First-principles data

monoclinic Ba₆Er₂Ga₄O₁₅ (barium erbium gallium oxide) (P2/c, monoclinic) by DFT-r2SCAN => electrons per atom (filled shells, Ba 5p) 5.9, band centre from the valence band top (filled shells, Ba 5p) -10.43 eV, electrons per atom (filled shells, Er 5d) 1.4, band centre from the valence band top (filled shells, Er 5d) -2.10 eV, electrons per atom (filled shells, Ga 4s) 0.5, band centre from the valence band top (filled shells, Ga 4s) -4.84 eV